Crystal & Space group & System & Functional & Calculated widest gap near the Fermi level [eV] & Calculated gap between filled and empty levels [eV] \\
\hline
barium hexafluoroplumbate(IV) (BaPbF6) & R-3m & neutral F monovacancy, 24-atom cell & r²SCAN & 2.872 & 0.691 \\
PtSnSe4 & C2/m & Bi substitutional on Se (next to 2 Pt and 1 Sn), 1 in 24 & HSE06+D3(BJ) & 0.477 & 0.000 \\